First-principles data

At the HSE06 level, the O-site N dopant in low-density a-InGaZnO4 (5.24 g/cc) (mean value over the sites) (remark: a learned potential made the glass; not checked against measurements, and a related check on crystals missed) shows a reaction energy ΔE for V_O (charge 0) + ½N2 → filled site (charge -1) with E_F at the conduction band minimum (negative if favourable) of 0.25 eV and a reaction energy ΔE for V_O (charge +2) + ½N2 → filled site (charge -1) with E_F at the conduction band minimum (negative if favourable) of -0.19 eV.

According to HSE06, the F_O defect in a-In-Zn-O (In/Zn = 2/1) (O site originally coordinated by three In atoms at 2.04, 2.05 and 2.11 Å) (remark: a learned potential made the glass; not checked against measurements; one site in one model) has a reaction energy ΔE for V_O (charge 0) + ½F2 → filled site (charge +1) with E_F at the conduction band minimum (negative if favourable) of -4.23 eV and a reaction energy ΔE for V_O (charge +2) + ½F2 → filled site (charge +1) with E_F at the conduction band minimum (negative if favourable) of -4.05 eV.

At the r2SCAN level, the N_O defect in a-Ga-Zn-O (Ga/Zn = 1/2) (at an O site with original Zn–O bond lengths of 1.95, 1.97, 2.00 and 2.02 Å) (remark: a learned potential made the glass; not checked against measurements, and a related check on crystals missed; one site in one model) shows a reaction energy ΔE for V_O (charge 0) + ½N2 → filled site (charge -1) with E_F at the conduction band minimum (negative if favourable) of 0.05 eV and a reaction energy ΔE for V_O (charge +2) + ½N2 → filled site (charge -1) with E_F at the conduction band minimum (negative if favourable) of 0.10 eV.

According to HISS, Cl on O's site in amorphous In-Ga oxide (In:Ga = 1:1) (at an O site originally bonded to Ga at 1.98 Å, Ga at 2.04 Å, In at 2.16 Å, In at 2.54 Å) (remark: a learned potential made the glass; not checked against measurements; one site in one model) has a reaction energy ΔE for V_O (charge 0) + ½Cl2 → filled site (charge +1) with E_F at the conduction band minimum (negative if favourable) of -2.73 eV and a reaction energy ΔE for V_O (charge +2) + ½Cl2 → filled site (charge +1) with E_F at the conduction band minimum (negative if favourable) of -3.31 eV.

According to HISS, chlorine substituting for oxygen in amorphous indium gallium zinc oxide (In:Ga:Zn = 1:3:2) (host O site with Ga/Zn/Zn/In neighbours originally at 1.79/1.94/2.10/2.41 Å) (remark: a learned potential made the glass; not checked against measurements; one site in one model) has a reaction energy ΔE for V_O (charge 0) + ½Cl2 → filled site (charge +1) with E_F at the conduction band minimum (negative if favourable) of -0.27 eV and a reaction energy ΔE for V_O (charge +2) + ½Cl2 → filled site (charge +1) with E_F at the conduction band minimum (negative if favourable) of -2.60 eV.

At the DD-PBE0 level, fluorine substituting for oxygen in amorphous indium gallium zinc oxide (In:Ga:Zn = 3:1:1) (O site with bonds of 1.86 Å to Ga, 2.06 Å to Zn, and 2.34 and 2.48 Å to In before substitution) (remark: a learned potential made the glass; not checked against measurements; one site in one model) shows a reaction energy ΔE for V_O (charge 0) + ½F2 → filled site (charge +1) with E_F at the conduction band minimum (negative if favourable) of -4.89 eV and a reaction energy ΔE for V_O (charge +2) + ½F2 → filled site (charge +1) with E_F at the conduction band minimum (negative if favourable) of -3.69 eV.